Si at the Σ27 (115) symmetric tilt grain boundary (tilt axis [1-10]) in fcc Cu, solute on the Cu site 1.0 Å away from the interface plane, boundary area of 1.00 nm² per solute atom by DFT (r2SCAN) (remark: this method missed its lab check) => segregation energy from a substitutional site in bulk Cu (negative if bound) -0.13 eV
Ta at the coincidence interface of Cu(111) with Ta-terminated trigonal Ta2N(0001), solute coverage 1 atom per 0.72 nm², 13:9 coincidence cell, 13.9° rotation, Ta2N strained -1.2% and -1.2% by DFT (PBEsol) (remark: not checked against measurements; an idealized interface, with no sites tried inside the Ta2N) => segregation energy from a substitutional site in bulk Cu (negative if bound) (most stable site) -0.60 eV